DFT results

Calculations on GdOCl (P4/nmm, #129) with hybrid DFT (HSE06) yield a magnetization M of 2.33 μB per atom. Calculations on the (111) facet of Cs₂PoI₆ (Fm3̄m, #225) (6.8 Å slab) with DFT-PBEsol yield a surface formation energy of 0.06 J/m^2. With PBE0, we obtain for Ga₂BiSbS₄ (P2/m, #10) (remark: doubtful: it includes the strain energy of another functional's geometry) a GaBiS₂–GaSbS₂ mixing energy (R3̄m endmembers as reference) of 1.347 meV atom⁻¹. With mTASK, we obtain for an Ir-on-Ge substitution (Ir_Ge) in Bi₂Ge₃O₉ (P6₃/m, #176) (on 1 of 6 sublattice sites) a total spin moment m_s of the cell of 1 μ_B and a highest spin magnetic moment among all atomic sites of 0.640 μ_B. With HSE06+D3(BJ), we obtain for a sheet of BiSb5Se6Te3 (Cm) (1 layer) a computed band-gap energy of 1.22 eV. With DFT (r2SCAN), we obtain for the (10-10) surface of Sc3Pt2Ga3 (P-62m) (18.3 Å film) an avg. NN distance r_NN of 2.716 Å, a slab thickness between the outermost nuclei of 16.60 Å and a minimum atomic pair distance r_min of 2.665 Å. With hybrid DFT (HSE06), we obtain for Cs₃TcO₄ (I4̄2m, #121) a computed band-gap energy of 2.16 eV. Calculations on a neutral Rh-on-Ga antisite defect (Rh_Ga) in Sc₂Rh₄ZnGa (P4/mmm, #123) (32-atom host supercell, chemical potentials taken from the elemental phases) with BEEF-vdW (remark: doubtful: it includes the strain energy of another functional's geometry) yield a defect formation energy of 2.81 eV.